{"formula": "LiIrBi2O6", "sg": "#146", "case": "biaxially strained by -1.2% in the (11-20) plane", "xc": "r²SCAN", "minimum optical phonon frequency ω_min at the Γ point (imaginary modes negative) [cm-1]": 91.48}